First-principles data

[r2SCAN+SOC] BaCa2As2 in P-3m1, electrons: Seebeck coefficient at 900 K (doping 1e+18 per cm³) = -676 μV/K, Seebeck coefficient at 900 K (doping 1e+19 per cm³) = -478 μV/K, Seebeck coefficient at 900 K (doping 1e+20 per cm³) = -283 μV/K, Seebeck coefficient at 900 K (doping 1e+21 per cm³) = -111 μV/K
[r2SCAN+SOC] orthorhombic CdGeN₂ in Pna2₁, #33, electrons in the conduction band: Seebeck coefficient at 900 K (doping 1e+18 per cm³) = -404 μV/K, Seebeck coefficient at 900 K (doping 1e+19 per cm³) = -216 μV/K, Seebeck coefficient at 900 K (doping 1e+20 per cm³) = -78 μV/K
[r2SCAN+SOC] ErBi in Fm-3m, holes (remark: The undoped crystal's own electrons and holes change the coefficient by 10 μV/K or more up to 10²¹ per cm³ at 300 K, up to 10²¹ at 600 K and up to 10²¹ at 900 K, and the second set's often at heavier doping and lower temperature too. Those values, of which some even have their sign reversed, hang on the overlap, and on giving electrons and holes the same relaxation time. r2SCAN can close a real gap. In the DFT code and without spin-orbit coupling, HSE06 gives these bands no gap): Seebeck coefficient at 900 K (doping 1e+18 per cm³) = -18 μV/K, Seebeck coefficient at 900 K (doping 1e+19 per cm³) = -17 μV/K, Seebeck coefficient at 900 K (doping 1e+20 per cm³) = -16 μV/K, Seebeck coefficient at 900 K (doping 1e+21 per cm³) = 0 μV/K
[HSE06+SOC] CuScOSe in P4/nmm, holes: Seebeck coefficient at 900 K (doping 1e+18 per cm³) = 753 μV/K, Seebeck coefficient at 900 K (doping 1e+19 per cm³) = 554 μV/K, Seebeck coefficient at 900 K (doping 1e+20 per cm³) = 357 μV/K, Seebeck coefficient at 900 K (doping 1e+21 per cm³) = 167 μV/K